First-principles data

[r2SCAN] brownmillerite-type In2Sr2O5: ΔHf = -2.36 eV/atom
[r2SCAN] Pt2RhNi2 in I4mm, no. 107: ΔHf = -0.08 eV/atom
[r2SCAN] BaPoO3 in Pnma: ΔHf = -1.90 eV/atom
[r2SCAN+rVV10] InSr3P3 in Pnma, no. 62: ΔHf = -1.17 eV/atom
[r2SCAN] GaRhSc2 in P4/mmm, no. 123: ΔHf = -0.85 eV/atom
[r2SCAN] Al7Cu2Co in P4/mnc, no. 128: ΔHf = -0.26 eV/atom
[r2SCAN] Li3KSiO4 in I4_1/a, no. 88: ΔHf = -2.50 eV/atom
[r2SCAN] TiLi2TeO6 in R-3, no. 148: ΔHf = -2.17 eV/atom
[r2SCAN] CaCs2Cl4 in I4/mmm, no. 139: ΔHf = -2.52 eV/atom
[r2SCAN] LiMgAuSn in F-43m: ΔHf = -0.32 eV/atom
[r2SCAN+rVV10] B2 RhFe in Pm-3m, no. 221: ΔHf = -0.22 eV/atom
[r2SCAN] half-Heusler IrNbGe in F-43m, no. 216: ΔHf = -0.73 eV/atom
[r2SCAN] Rh3ZnB in Pm-3m: ΔHf = -0.22 eV/atom
[r2SCAN] Rb2H2TeO5 in P-1: ΔHf = -1.40 eV/atom
[r2SCAN] KTbS2 in R-3m: ΔHf = -2.19 eV/atom
[r2SCAN] AlInS3 in I4_1/amd, no. 141: ΔHf = -0.98 eV/atom
[PBE] Mg3Ac in Fm-3m, no. 225: ΔHf = -0.06 eV/atom
[r2SCAN] AlLuO3 in R-3, no. 148: ΔHf = -3.46 eV/atom
[r2SCAN] ZnNi2Mg3Ac3 in P-62m, no. 189: ΔHf = -0.19 eV/atom
[r2SCAN] GaIr3Ba4 in P-3m1, no. 164: ΔHf = -0.38 eV/atom
[r2SCAN] ZnPdP in Pnma, no. 62: ΔHf = -0.22 eV/atom
[r2SCAN+rVV10] BaInSiH in P3m1: ΔHf = -0.49 eV/atom
[PBEsol] BaPdAg in P63/mmc: ΔHf = -0.33 eV/atom
[r2SCAN] LiCl·H2O in Amm2, no. 38: ΔHf = -1.41 eV/atom; vs measured: LiCl(H2O)1 (phase not stated): formation enthalpy = -170.31 kcal/mol (298 K)
[PBE] Pd5Ba in P6/mmm, no. 191: ΔHf = -0.35 eV/atom
[r2SCAN] Ti2ON2 in Iba2, no. 45: ΔHf = -2.13 eV/atom
[r2SCAN+rVV10] TaAlO4 in I4_1md, no. 109: ΔHf = -3.22 eV/atom
[r2SCAN] Na3CsO2 in C2/m, no. 12: ΔHf = -1.24 eV/atom
[PBE] PtCaBa in F-43m, no. 216: ΔHf = -0.61 eV/atom
[r2SCAN] Mn2ThSi2 in I4/mmm, no. 139: ΔHf = -0.64 eV/atom
[PBE] OsHf3 in Pm-3m, no. 221: ΔHf = -0.01 eV/atom
[r2SCAN] Mo6CaS8 in R-3, no. 148: ΔHf = -1.03 eV/atom